Computed values

1. indium aluminum gallium phosphide In₂AlGaP₄ (P3m1): HSE06@PBE calculated band gap 1.71 eV [experiment: Al0.25Ga0.25In0.5P (alloy, F-43m): band gap = 2.25 eV (disordered alloy, at direct-indirect crossover composition)]
2. Pb3SeTe2 (P-3m1), at 1 GPa: HSE06@PBE calculated band gap 0.92 eV